[DFT-PBEsol] amorphous SiO2 with 4.1 OH per nm², band of the bend of OH bonded to Si (the highest in wavenumber of 4 such; one mode per cell), 1.5 nm² cell (remark: not checked against measurements; one small patch, and a learned potential made the glass): infrared intensity (per cell, field normal to the surface) = 23 km/mol
[DFT-PBEsol] H/Si(001)-(2×1) (fully covered apart from the reacting sites), band of the bend of GeH bonded to Cl and two Si (the lower in wavenumber of 2 such; one mode per cell) at the reacting site before the step Cl* + H* → HCl(g) (with one atom from each of two neighbouring top atoms that aren't dimerised (GeH-Cl and GeH-H); each site atom also has an outer H), lateral cell size 2.4 nm² (remark: not checked against measurements): infrared intensity (per cell, field normal to the surface) = 0.0 km/mol
[r2SCAN+rVV10] β-Si3N4(0001) with 6.0 NH2 and 6.0 NH per nm², band of the wag of NH2 bonded to two Si (one mode per cell) at the reacting site after the step N-MoF5* + NH3 → N-MoF4(NH2)* + HF (earlier: MoF6 binds at N-H and loses F as HF; one surface proton had also moved), 1.5 nm² cell (remark: not checked against measurements; the product may have lower forms): infrared intensity (per cell, field normal to the surface) = 11 km/mol
[DFT-PBEsol] OH/H-terminated Ge(100)-(2×1) (one of each per dimer, all OH on the same side of the dimer row), band of the Ge-O stretch of OH bonded to Ge (2 modes per cell) at the reacting site after the step O-H* + SiMe3(NMe2) → O-SiMe3* + HNMe2, lateral cell size 1.3 nm² (remark: not checked against measurements; the product may have lower forms; rough, from few k-points): infrared intensity (per cell, summed over both in-plane directions) = 66 km/mol